First-principles data

Q: What does r2SCAN+rVV10//PBE0-D3(BJ) give for the gas-phase reaction CH3CH(CH3)NCHCHNC(CH2)CH3 → CH3C(CH2)NCHCHNC(CH3)CH3 + H (remark: not checked against measurements)?
A: The enthalpy change for the reaction at 298 K is 285.7 kJ/mol.

Q: What does r2SCAN+rVV10 give for a •C≡Si_3 centre near the polar-face 4H-SiC/SiO2 interface (0.8 Å into the 4H-SiC from interface 2, the C face, (000-1), of 4H-SiC against SiO2, total charge 0, reaction: C• + H2O → C-OH + H) (remark: one path at one site in one model; the released atom ends up bonded, not free; an end point may not be fully relaxed; not checked against measurements)?
A: The barrier height for the reverse reaction is 0.78 eV.

Task: estimate the HSE06-D3(BJ)//r2SCAN+rVV10 with a ωB97M-V cluster correction result for the reaction Si3H8(g) → SiH(SiH3)2* + H* (dissociative adsorption) at the two atoms of the upper terrace's last dimer (bare Si and bare Si) on otherwise H-terminated Si(001)-(2×1) with rebonded SB steps (slab model with a 4.73 nm² lateral cell) (remark: not checked against measurements).
Answer: adsorption energy before reaction (negative if bound) -0.60 eV and reaction energy relative to the separated reactants -2.68 eV

Q: What does optB88-vdW//r2SCAN+rVV10 give for the reaction [C2H5O]* + HfI4 → I* + [C2H5O]HfI3 at a full inhibitor layer of ethanol (bound by EtOH + OH* → C2H5O* + H2O; 5.9 per nm²), less one molecule per cell, on amorphous HfO2 with 6.7×10¹⁴ OH/cm² (1.19 nm² of surface per supercell) (remark: not checked against measurements; a lower path may exist; from a constrained structure, not a true saddle; one patch of a glass that a learned potential made; the top may be a constrained point on the way into the layer)?
A: The ETS − E(separated reactants) is -0.23 eV.

Task: estimate the BEEF-vdW on rescaled rev-vdW-DF2 geometries result for N-terminated ε-TaN(10-11) with one Ta atom 0.6 Å below the surface replaced by Cu (remark: the same calculation in rev-vdW-DF2 missed its lab check on pure metals).
Answer: substitutional formation energy E_form (Cu supplied by solid copper, Ta removed to solid tantalum) 1.51 eV and energy of the impurity at this site relative to the same kind of site 3.7 Å deep (negative means more stable here) -2.67 eV

Task: estimate the PBEsol on r2SCAN geometries result for the model's only O atom bonded to three Hf and one Ti in the monoclinic HfO2(001) in a stack of metal-insulator-metal stack of monoclinic (001) HfO2 with (111) TiN electrodes (remark: atoms' shifts narrowly missed their lab check; one small model of the interface; the shift's zero is unsure by a few tenths of an eV).
Answer: initial-state O 1s binding-energy shift (relative to the mean line 3 to 5.5 Å from the metal in the monoclinic HfO2(001)) -0.23 eV

Task: estimate the r2SCAN+rVV10//rev-vdW-DF2 result for the reaction AlFI* → AlF* + I* on Al/Co-terminated CoAl(110) (remark: this method puts whole depositions too far uphill; a bond is so stretched that an adsorbate may be little more than its pieces; the slab's lower magnetic state isn't used).
Answer: reaction energy for separately adsorbed reactants and products -0.16 eV

Q: What does harmonic transition-state theory on optB88-vdW//rev-vdW-DF2 give for the reaction SiClI2* → SiClI* + I* on Ru/Si-terminated CsCl-type RuSi(110) (remark: the same calculation in rev-vdW-DF2 missed its lab check on barriers)?
A: The log10 of the forward rate constant in s⁻¹ at 200 °C is 7.4, the log10 of the forward rate constant in s⁻¹ at 300 °C is 8.3, the log10 of the forward rate constant in s⁻¹ at 400 °C is 8.9 and the 300 °C reverse rate constant per site at unit coverages, log10(k/s⁻¹) is 8.8.